Calculations on the P–vacancy complex (P$_\text{C}$–V$_\text{C}$) in 4H-SiC (hk configuration on C sites, total magnetic moment 0 μ_B for q = +1 and 1 μ_B for q = 0) with DFT (r2SCAN) (remark: one charge is never the lowest (negative U); from an extrapolated curve; such barriers missed their lab check, and real ones can be far lower) yield a classical barrier for electron capture at charge state +1 (configuration-coordinate diagram) of 0.05 eV and a classical hole-capture energy barrier from the crossing of the configuration-coordinate curves, initial charge 0 of 0.73 eV.
Calculations on the S–Sn complex (S$_\text{N}$–Sn$_\text{Ga}$) in hexagonal GaN (total spin moment of 0 μB in the +2 charge state and 1 μB in the +1 charge state, with a metastable structure in the +2 charge state) with DFT (r2SCAN) (remark: the pair isn't bound at some charges; such barriers missed their lab check, and real ones can be far lower) yield a classical hole-capture energy barrier from the crossing of the configuration-coordinate curves, initial charge +1 of 0.95 eV.
Calculations on the C–La complex (C$_\text{O}$–La$_\text{Hf}$) in baddeleyite-type HfO$_2$ (O sublattice position coordinated by 4 Hf atoms, mean separation 2.20 Å, total spin magnetization 0 μB (charge state -1), 1 μB (charge state -2), metastable state of the -2 defect) with DD-r²SCAN (remark: a lower electronic state was found; from an extrapolated curve; such barriers missed their lab check, and real ones can be far lower) yield a classical barrier for electron capture at charge state -1 (configuration-coordinate diagram) of 0.05 eV and a non-radiative electron-capture barrier by Marcus theory, starting from charge state -1 of 0.00 eV.